formula  space group  functional  valence-band DOS effective mass m_d* from HSE06 [mₑ]
monoclinic Ag₂HgSnSe₂S₂  C2, monoclinic  HSE06 with spin-orbit coupling where it matters, at 300 K  0.81